Formula	Case	Theory	Remark	E_coads (both molecules before reaction, negative when bound) [eV]	Overall reaction energy (isolated reactants to isolated products) [eV]	Energy of the adsorbed products relative to the separated reactants [eV]	Total desorption energy of the two gaseous products [eV]
α-cristobalite SiO2(101) with 4.9 single silanols per nm²	etch step (*O)3Si(SH) + HF(g) + H2O(g) → (*O)3SiF + H2O(g) + H2S(g) (HF replacing SH, with H2O as the proton's relay), 1.63 nm² cell	HSE06-D3(BJ)//r2SCAN+rVV10 with a ωB97M-V cluster correction	not checked against measurements	-1.18	-0.74	-1.65	0.91